First-principles data

Compound	Space group	Theory	Formation enthalpy [eV atom⁻¹]
Ta2W5	C2/m	PBEsol	-0.1